Simulation summary

## V2RhC (P63/mmc), neutral Rh-on-V antisite, 32-atom cell
HISS results
density of states within about 0.4 eV of the Fermi energy: 0.481 states/eV per atom

## Sc₃Ge₂ (scandium germanide) (R3̄, #148), Ti dopant on a Sc site (TiSc) (13-fold site), 1 in 18
DFT (PBEsol) results
density of states within about 0.4 eV of the Fermi energy: 0.814 states/eV per atom

## Ti3Nb2CN4 (I4mm)
DFT (PBEsol) results
density of states within about 0.4 eV of the Fermi energy: 0.392 states/eV per atom

## intermetallic ScZr₄Ni₅Sn₅ (R3m, #160), neutral Sn vacancy (VSn) (site 3 of 5), 45-atom cell
SOGGA11 results
remark: doubtful: the average over energy may be far from the value at the Fermi level itself, and can even change the other way
density of states within about 0.4 eV of the Fermi energy: 0.456 states/eV per atom

## ordered Sr₀.₇Ca₀.₃ (C2/m, #12)
DFT (PBEsol) results
density of states within about 0.4 eV of the Fermi energy: 1.344 states/eV per atom
Voigt–Reuss–Hill shear modulus: 6.24 GPa
modulus of elasticity (Hill average): 16.24 GPa
isotropic Poisson ratio (VRH): 0.302

## intermetallic Ta₅RhPt₄ (P4/mmm, #123)
DFT (PBEsol) results
density of states within about 0.4 eV of the Fermi energy: 0.631 states/eV per atom

## Ti4In2C (I41/amd)
r²SCAN+rVV10 results
density of states within about 0.4 eV of the Fermi energy: 0.719 states/eV per atom

## D022 VAl3 (I4/mmm), Ta substituting for Al (site 2 of 2), 1 in 27
optB86b-vdW results
density of states within about 0.4 eV of the Fermi energy: 0.423 states/eV per atom

## intermetallic LaCu₁₀In (Pmmm, #47), neutral Cu vacancy (VCu) (site 2 of 5), 24-atom cell
SCAN+rVV10 results
density of states within about 0.4 eV of the Fermi energy: 0.390 states/eV per atom

## intermetallic Ba₂Au₃Zn₄Sn (C222, #21)
DFT (PBEsol) results
density of states within about 0.4 eV of the Fermi energy: 0.499 states/eV per atom

## BaInAuGe₂ (barium indium gold germanide) (I4mm, #107)
hybrid DFT (HSE06) results
density of states within about 0.4 eV of the Fermi energy: 0.312 states/eV per atom

## intermetallic CaPt₄Ag (F4̄3m, #216), Cd dopant on an Ag site (CdAg), 1 in 8
HSEsol results
remark: doubtful
density of states within about 0.4 eV of the Fermi energy: 0.360 states/eV per atom

## intermetallic Pt₂CuAl (P4/mmm, #123)
DFT (PBEsol) results
density of states within about 0.4 eV of the Fermi energy: 0.213 states/eV per atom

## BaLaTi₂O₆ (barium lanthanum titanium oxide) (P4/mmm, #123), neutral O vacancy (VO) (site 2 of 3), 30-atom cell
hybrid DFT (HSE06) results
density of states within about 0.4 eV of the Fermi energy: 0.271 states/eV per atom

## intermetallic SrMg₄Zn (Pmma, #51), Ag dopant on a Mg site (AgMg) (next to 6 Mg, 4 Sr and 2 Zn), 1 in 16
OFR2 results
density of states within about 0.4 eV of the Fermi energy: 0.490 states/eV per atom

## intermetallic TaNbRu₃Co₃ (P4̄m2, #115)
rSCAN results
density of states within about 0.4 eV of the Fermi energy: 1.050 states/eV per atom

## Co3Cu3Te8 (R-3m), neutral Co vacancy, 28-atom cell
DFT (LDA) results
density of states within about 0.4 eV of the Fermi energy: 0.620 states/eV per atom

## h-TiAl₂, Cd dopant on an Al site (CdAl) (site 1 of 3), 1 in 24
DFT (r2SCAN) results
density of states within about 0.4 eV of the Fermi energy: 0.461 states/eV per atom

## intermetallic Ba₄PtPd₂ (I4̄2d, #122), neutral Pd antisite on the Pt site (PdPt), 28-atom cell
DFT (PBEsol) results
density of states within about 0.4 eV of the Fermi energy: 0.533 states/eV per atom

## intermetallic TiNbRu₂ (P4/mmm, #123)
DFT (r2SCAN) results
density of states within about 0.4 eV of the Fermi energy: 0.761 states/eV per atom

## Zr₃Co₄Ge₄ (zirconium cobalt germanide) (C2/m, #12), Zn dopant on a Co site (ZnCo), 1 in 12
DFT (r2SCAN) results
density of states within about 0.4 eV of the Fermi energy: 0.604 states/eV per atom

## Zr₃SeTe₅ (P3m1, #156), neutral Zr vacancy (VZr) (site 3 of 3), 36-atom cell
rVV10 results
density of states within about 0.4 eV of the Fermi energy: 0.441 states/eV per atom

## intermetallic Au₇Al₅ (C2/m, #12), Ag dopant on an Au site (AgAu) (next to 4 Al and 9 Au), 1 in 21
DFT (r2SCAN) results
density of states within about 0.4 eV of the Fermi energy: 0.257 states/eV per atom

## Ta (P6₃/mmc, #194), substitutional Zr (ZrTa) (16-fold site), 1 in 36
BEEF-vdW results
density of states within about 0.4 eV of the Fermi energy: 0.846 states/eV per atom